Within PBEsol, the band of the symmetric Si-H stretch of SiH3 bonded to Ge (one mode per cell) at the reacting site after the step SiH4(g) → SiH3* + H* (at the two atoms of one dimer (bare Si and bare Ge)) on Si(001)-2×1 with adsorbed H on all spectator sites (2.4 nm² cell) (remark: the product may have lower forms) is found to have a ν̃_harm of 2131 cm-1.
The band of the bend of OH bonded to Si (2 modes per cell) at the reacting site after the step O-H* + Si(nPr)Cl3 → O-SiCl3* + C3H8 on hydroxylated α-cristobalite SiO2(101) (single silanols, 4.9 OH/nm²) (1.6 nm² cell) was studied in r2SCAN+rVV10 (remark: such values missed their lab check in r2SCAN+rVV10; the product may have lower forms; less sure, as it couples to atoms that were held), where its intensity-weighted average harmonic wavenumber equals 862 cm-1 and its harmonic vibrational frequency upon H-to-D isotopic substitution equals 640 cm-1.